DFT results

Within r2SCAN on r2SCAN+rVV10 geometries, an F atom (bonded to Hf; F-Hf 1.90 Å; one of 2 alike) of intact adsorbed HfF4 on a-SiO₂ with CH₃ bonded to surface Si at 4.1 groups/nm² (adsorbate coverage of 0.69 per nm²) (remark: one small patch, and a learned potential made the glass) is found to have a Bader effective charge of fluorine in the ground state of -0.69 e, a Bader charge on F in the core-hole state, including the charge of the hole of 0.06 e, a gain in QTAIM electron population of the adsorbate due to the core hole (exaggerates the charge transfer) of 0.10 and a highest minus lowest initial-state F 1s core-level shift (CLS) among like atoms of 0.26 eV.

Within r2SCAN on r2SCAN+rVV10 geometries, a surface F atom (bonded to Al; 0.3 Å above the adsorbate-free surface's top heavy atom) beside intact adsorbed NH3 on amorphous Al₂O₃ with a surface fluorine density of 7.2 nm⁻² (adsorbate coverage of 0.90 per nm²) (remark: one small patch, and a learned potential made the glass; the surface is metastable, as it has a lower form; a bond of the surface opens) is found to have a Bader effective charge of fluorine in the ground state of -0.86 e and a Bader charge on F in the core-hole state, including the charge of the hole of 0.00 e.

Within r2SCAN on r2SCAN+rVV10 geometries, an F atom (bonded to Si of the surface; one of 2 alike) of reacted octafluorocyclobutane (split into C4F6 (with no bond to the surface) and 2 × F (on Si)) on bare (100)-oriented silicon surface with asymmetric dimers in a primitive (2×2) pattern (adsorbate coverage of 0.85 per nm²) (remark: other products may be lower) is found to have a Bader effective charge of fluorine in the ground state of -0.86 e, a Bader charge on F in the core-hole state, including the charge of the hole of -0.05 e, a gain in QTAIM electron population of the adsorbate due to the core hole (exaggerates the charge transfer) of 0.18 and a highest minus lowest initial-state F 1s core-level shift (CLS) among like atoms of 0.34 eV.

An F atom (bonded to Hf of the surface) of reacted HF (split into F (on Hf) and H (on O)) on fluorine-terminated m-HfO₂(001) with a bridging F density of 7.6 nm⁻² (adsorbate coverage of 0.95 per nm²) was studied in r2SCAN on r2SCAN+rVV10 geometries (remark: one of several forms of this termination; the surface is metastable, as it has a lower form; other products may be lower), where its Bader effective charge of fluorine in the ground state equals -0.70 e, its Bader charge on F in the core-hole state, including the charge of the hole equals 0.04 e and its gain in QTAIM electron population of the adsorbate due to the core hole (exaggerates the charge transfer) equals 0.26.

An F atom (bonded to Ta; accepting an H bond from N; one of 5 alike) of intact adsorbed TaF5 on β-Si₃N₄(0001) surface with 6.0 NH₂ and 6.0 NH groups per nm² (adsorbate coverage of 0.67 per nm²) was studied in r2SCAN on r2SCAN+rVV10 geometries, where its Bader effective charge of fluorine in the ground state equals -0.69 e, its Bader charge on F in the core-hole state, including the charge of the hole equals 0.03 e, its gain in QTAIM electron population of the adsorbate due to the core hole (exaggerates the charge transfer) equals 0.14 and its highest minus lowest initial-state F 1s core-level shift (CLS) among like atoms equals 0.33 eV.